wurtzite GaN [P63mc], Cd on Ga's site next to S on N's site, charge 0, Cs symmetry, local vibrational mode: the highest of 3, in a phonon gap by PBEsol at r2SCAN's lattice (remark: its lab check passed, but had no case like this) -> wave number within the harmonic approximation 415 cm⁻¹
clean Mo(110) surface, band of the C-C stretch of CH bonded to two C and Ru (mixed with the bend of CH bonded to two C and Ru; the higher in wavenumber of 2 such; 2 modes per cell) at the reacting site after the step RuCp2 → Ru(C5H5)* + C5H5*, 1.1 nm² cell by r2SCAN+rVV10 (remark: such values missed their lab check in r2SCAN+rVV10; the product may have lower forms) -> intensity-weighted mean harmonic frequency 1370 cm⁻¹, harmonic frequency ω of the deuterated analog (D for H) 1337 cm⁻¹
α-cristobalite SiO₂(101) slab bearing 4.9 single silanols (≡Si-OH) per square nanometer of surface, band of the Si-O stretch of OH bonded to Hf and Si (one mode per cell) at the reacting site before the step O-HfI3* + H2O → O-HfI2(OH)* + HI (earlier: HfI4 binds at O-H and loses I as HI), 1.6 nm² cell by PBEsol (remark: such values missed their lab check in r2SCAN+rVV10; less sure, as it couples to atoms that were held) -> wave number (harmonic) 796 cm⁻¹
clean Ru(0001) surface, band of the umbrella of CH3 bonded to three Ru (3 modes per cell) at the reacting site after the step AlMe2* → AlMe* + Me* (earlier: AlMe3 monomer dissociates at its bond to Me), 1.0 nm² cell by r2SCAN+rVV10 (remark: such values missed their lab check in r2SCAN+rVV10; one Me had left the Al atom beforehand, which the equation doesn't show; the product may have lower forms) -> intensity-weighted mean harmonic frequency 1178 cm⁻¹, harmonic frequency ω of the deuterated analog (D for H) 885 cm⁻¹
amorphous HfO₂ slab bearing 6.7 OH per square nanometer of surface, band of the bend of OH bonded to two Hf (the 2nd highest in wavenumber of 6 such; 2 modes per cell), 1.2 nm² cell by PBEsol (remark: such values missed their lab check in r2SCAN+rVV10; one small patch, and a learned potential made the glass) -> intensity-weighted mean harmonic frequency 950 cm⁻¹
hexagonal La2O3 [P-3m1], Hf on La's site next to N on O's site, charge +3, at a 4-fold site of O, C1 symmetry, local vibrational mode: the only one found about its light atoms, mainly a stretch of O-N by PBEsol at r2SCAN's lattice (remark: its lab check passed, but had no case like this) -> wave number within the harmonic approximation 1079 cm⁻¹
zinc-blende GaP [F-43m], interstitial P, charge -1, C2 symmetry, local vibrational mode: the 4th highest of 4 found about its light atoms, in a phonon gap by r²SCAN (remark: its lab check passed, but had no case like this) -> wave number within the harmonic approximation 284 cm⁻¹
CdTe, Cl-In pair (Cl_Te–In_Cd), charge 0, C3v symmetry, local vibrational mode: the only one, 2-fold degenerate by HSE06 at r2SCAN's lattice (remark: may lie within the host's longitudinal optical band) -> harmonic wavenumber for a supercell of 64 lattice sites with single-k-point sampling 160 cm⁻¹
otherwise hydrogen-terminated Si(110) surface, band of the Si-H stretch of SiH bonded to three Si (one mode per cell) beside the reacting site before the step Si2H6(g) → SiH3* + SiH3* (at two bonded surface atoms (bare Si and bare Ge)), 1.3 nm² cell by rev-vdW-DF2 -> wave number (harmonic) 2063 cm⁻¹
bare Ge(100), with buckled dimers (p(2×2)), band of the Ge-N stretch of N bonded to two C and Ge (one mode per cell) at the reacting site after the step SiMe3(NMe2) → SiMe3* + NMe2*, 1.3 nm² cell by r2SCAN+rVV10 (remark: the product may have lower forms) -> wave number (harmonic) 553 cm⁻¹, harmonic frequency ω of the deuterated analog (D for H) 502 cm⁻¹
ZnS(110) (B3 structure) with a partially dissociated H₂S layer (1:1 with surface Zn, one-third present as SH + H), band of the wag of SH2 bonded to Zn (mixed with the rock of SH2 bonded to Zn; the higher in wavenumber of 2 such; one mode per cell) at the reacting site before the step S-H* + HfCl4 → S-HfCl3* + HCl, 1.2 nm² cell by rev-vdW-DF2 -> wave number (harmonic) 610 cm⁻¹
β-Si3N4(0001) with 6.0 NH2 and 6.0 NH per nm², band of the antisymmetric Si-N stretch of NH bonded to two Si (one mode per cell) at the reacting site after the step N-H* + HfBr4 → N-HfBr3* + HBr, 1.5 nm² cell by PBEsol (remark: such values missed their lab check in r2SCAN+rVV10; the product may have lower forms) -> wave number (harmonic) 951 cm⁻¹
amorphous InGaZnO₄ slab bearing 6.9 OH per square nanometer of surface, band of the O-H stretch of hydrogen-bonded OH bonded to Hf and In (one mode per cell) at the reacting site before the step O-H* + O-HfCl3* → (O)2HfCl2* + HCl (earlier: HfCl4 binds at O-H and loses Cl as HCl), 1.2 nm² cell by r2SCAN+rVV10 (remark: such values missed their lab check in r2SCAN+rVV10; one small patch, and a learned potential made the glass) -> wave number (harmonic) 3003 cm⁻¹, harmonic frequency ω of the deuterated analog (D for H) 2190 cm⁻¹
GaAs, N interstitial, charge 0, C2v symmetry, local vibrational mode: the 3rd highest of 3, mostly of atoms other than the defect's N by HSE06 at r2SCAN's lattice (remark: may lie within the host's longitudinal optical band) -> harmonic wavenumber for a supercell of 64 lattice sites with single-k-point sampling 295 cm⁻¹
cubic Y₂O₃, H-H pair (Hᵢ–Hᵢ), charge 0, C1 symmetry, local vibrational mode: the highest of 6, mainly a stretch of O-H by r²SCAN (remark: the structure may be metastable in r2SCAN) -> wave number within the harmonic approximation 3414 cm⁻¹, harmonic frequency with both H atoms of the defect replaced by D 2486 cm⁻¹, ω_harm (¹⁶O→¹⁸O, one O at 0.98 Å from defect H) 3403 cm⁻¹
hydroxyl-terminated α-Al₂O₃(0001) (15.3 μ-OH/nm²), band of the umbrella of CH3 bonded to C (one mode per cell) at the reacting site after the step O-H* + Si(nPr)Cl3 → O-Si(nPr)Cl2* + HCl, 1.4 nm² cell by rev-vdW-DF2 (remark: such values missed their lab check in r2SCAN+rVV10; the product may have lower forms) -> wave number (harmonic) 1357 cm⁻¹
zinc blende Si₀.₅Ge₀.₅, Sn-F pair (Sn_Ge–Fᵢ), an ordered alloy, charge +1, C1 but nearly Cs symmetry, local vibrational mode: the highest of 5 found about its light atoms, mainly a stretch of Si-F by RPBE at r2SCAN's lattice (remark: the defect has a further local mode, which wasn't calculated) -> harmonic wavenumber for a supercell of 64 lattice sites with single-k-point sampling 646 cm⁻¹
zinc-blende InP [F-43m], Be on In's site next to S on P's site, charge 0, C3v symmetry, local vibrational mode: the highest of 6, 2-fold degenerate by RPBE at r2SCAN's lattice -> harmonic wavenumber for a supercell of 64 lattice sites with single-k-point sampling 483 cm⁻¹
2H-MoS2 [P63/mmc], C on S's site next to Cl on S's site, 2H polytype, at the measured lattice, charge +1, C3v symmetry, local vibrational mode: the highest of 2 by HSE06 -> wave number within the harmonic approximation 657 cm⁻¹
clean Ir(111) surface, band of the skeletal bend at N bonded to two C, Hf and Ir (mixed with the skeletal bend at Hf bonded to three Ir and three N; the lower in wavenumber of 2 such; 2 modes per cell) at the reacting site after the step Hf(NMe2)4 → Hf(NMe2)3* + NMe2*, 1.0 nm² cell by rev-vdW-DF2 (remark: such values missed their lab check in r2SCAN+rVV10; the product may have lower forms) -> intensity-weighted mean harmonic frequency 429 cm⁻¹
4H-SiC [P63mc], Mg on Si's site next to P on C's site, 4H polytype, charge +1, nearly C3v symmetry, local vibrational mode: the highest of 3, mostly of atoms other than the defect's Mg, 2-fold degenerate, in a phonon gap by RPBE at r2SCAN's lattice (remark: its lab check passed, but had no case like this; the ground state's spin is unsure) -> harmonic wavenumber for a supercell of 96 lattice sites with single-k-point sampling 703 cm⁻¹